1. Pd2Se3 (Cmcm): revTPSS theoretical E_g 0.23 eV
2. SnAgPd₄, (100)-oriented film, roughly 8 angstroms thick, using the ordered phase's crystallographic axes: HSE12 theoretical E_g 0.00 eV
3. Mo₂V₇ (100) surface (C2/m, monoclinic), 9.0 Å slab: HSE06 theoretical E_g 0.00 eV
4. VTi₂O₄ (100) surface (Fdd2, orthorhombic), 4.7 Å slab: HSE06 (remark: doubtful) theoretical E_g 0.64 eV
5. GaCoFeTi (110) surface (F4̄3m, cubic), 8.1 Å slab: PBEsol+DMFT theoretical E_g 0.00 eV
6. Pt₂Sn₃S₁₀ (C2/m, monoclinic), two-dimensional structure, 2-layer-thick film: HISS theoretical E_g 2.69 eV
7. CdSr₂As₂ (Cmc2₁, orthorhombic): PBEsol theoretical E_g 0.56 eV
8. Ag₂Au₄Pd₅ (100) surface (P1̄, triclinic), 14.3 Å slab: r2SCAN theoretical E_g 0.00 eV
9. Ga₂BN₃ (100) surface (Imm2, orthorhombic), 7.4 Å slab: r2SCAN theoretical E_g 2.06 eV
10. Ga₅Co₂Sr (100) surface (Immm, orthorhombic), 9.9 Å slab: HSE12 theoretical E_g 0.00 eV
11. AuRh₂La₂ (110) surface (Cmmm, orthorhombic), 7.6 Å slab: r2SCAN+SOC theoretical E_g 0.00 eV
12. Al₃InP₃As (010) surface (Cm, monoclinic), 4.0 Å slab: PBEsol theoretical E_g 1.99 eV